RaBeSe2 in C2/m, No. 12, (001)-oriented surface by r2SCAN+rVV10 -> surface energy σ 0.43 J/m2
fourfold-coordinated vacancy adjacent to two Sc dopants in HfO2 at Δμ(O) = −3 eV by our DFT code (r2SCAN, Freysoldt) (remark: Fermi level 2 eV below the conduction edge) -> ΔEf 2.54 eV
Sr3CdF8 in Pm-3m by r2SCAN+rVV10 -> net magnetization 0.00 μB per atom
10^20.7 cm⁻³ Nb-doped WSe2 from growth at 1100 °C and anion share 0.6 by HSE06 defect energies with mass action (remark: an upper limit) -> base-10 logarithm of the compensating charge per cubic centimeter 12
layered perovskite dipotassium tetrafluorozincate by r2SCAN -> mass density 3.41 g/cm3, formation energy ΔEcp relative to the most competing phases -5 meV/atom, cohesive energy (E_coh) 3.83 eV/atom
ScNi2Al in Fm-3m, No. 225 by r2SCAN -> calculated bandgap energy 0.00 eV
4H-SiC, doped with 10^17.9 cm⁻³ Al, grown at 2200 °C with anion share 0.8 by our DFT code (r2SCAN) (remark: in holes, at the solubility limit) -> common logarithm of the doping limit per cubic centimetre 20.62
LiSi2N3 in Cmc21, No. 36 by DD-r2SCANH -> difference between the lowest direct and fundamental band gaps (E_dir − Eg) in DD-r2SCANH 0.50 eV
RbCu3S2 in C2/m, No. 12 by r2SCAN -> net magnetization 0.00 μB per atom
cubic barium difluoride in Fm-3m, No. 225, (331)-oriented surface by r2SCAN -> surface energy σ 0.45 J/m2 [experiment: BaF2 (Fm-3m): surface energy = 0.28 J/m² (single crystal, solid-vapour)]
HO–Si–O–Si–CN dimer under +0.5% strain by Quantum ESPRESSO (PBE, equivalent core) -> shift of the nitrogen 1s core level -1.30 eV, 2p core-level shift (CLS) of the left silicon atom 1.63 eV, shift in 2p binding energy of the Si atom on the right 1.62 eV
LaBe3N3 in Pm-3n, No. 223, neutral nitrogen-site vacancy (VN) by r2SCAN -> vacancy-induced Δμ_tot 1 μ_B